Simulation summary

Within DFT (PBEsol), monoclinic C3Si5 (space group Cm, No. 8) is found to have a heat of formation of 0.47 eV/atom.
monoclinic ordered Sn0.2Ge0.8Te (space group Cm, No. 8) was studied in AM05 (remark: doubtful: it includes the strain energy of another functional's geometry), where its heat of formation equals -0.11 eV/atom.